Calculated properties

rhombohedral intermetallic Cd₅Sn (space group R32), -1% biaxial strain parallel to (0001)
functional: PET-OMat-S (machine-learned potential)
energy relative to the unstrained cell: 1.043 meV/atom
mean in-plane stress, positive in tension: -0.718 GPa

monoclinic strontium zirconium zinc antimonide (SrZrZn₄Sb₄) (space group P2/m), +1.5% biaxial strain parallel to (001)
functional: PET-OMat-S (machine-learned potential)
energy relative to the unstrained cell: 1.382 meV/atom
mean in-plane stress, positive in tension: 0.567 GPa

trigonal SiC (space group P3m1), +1.5% biaxial strain parallel to (0001)
functional: GFN1-xTB (tight binding)
energy relative to the unstrained cell: 7.592 meV/atom
mean in-plane stress, positive in tension: 7.009 GPa

tetragonal barium yttrium copper oxide (Ba₂YCu₃O₈) (space group P4/mmm), -3% biaxial strain parallel to (001)
functional: DFT-PBE
energy relative to the unstrained cell: 23.38 meV/atom
mean in-plane stress, positive in tension: -10.28 GPa